Calculated properties

| crystal | symmetry | theory | net magnetization [Bohr magnetons per atom] |
|---|---|---|---|
| tetragonal Li3PtGe2 | I41/amd | DFT-r2SCAN | 0.0 |
| Ba16NiZn2Si29 | Pmm2 | r²SCAN+rVV10 | 0.0 |
| PbLaBi3Nb2O11Te | C2/m | DFT-r2SCAN | 0.0 |
| tetragonal BaMoO3 | P4/mmm | r²SCAN+U | 0.0 |
| trigonal LuAgP2S6 | P-31c | HSE06+D3 | 0.0 |
| Ge17Se3 | Pmma | DFT-HSE06 | 0.0 |
| rhombohedral Li3Ru4O8 | R3m | DFT-r2SCAN | 0.3 |
| trigonal WN2H2 | P-3m1 | rev-vdW-DF2 | 0.0 |
| monoclinic Au2In2Mo9Se11 | C2/c | DFT-HSE06 | 0.0 |
| orthorhombic NiGe2 | Pnnm | DFT-r2SCAN | 0.0 |
| Na3Sc2V3O12 | Ia-3d | DFT-r2SCAN | 0.0 |
| cubic Sr2AlVO6 | Fm-3m | r²SCAN+rVV10 | 0.0 |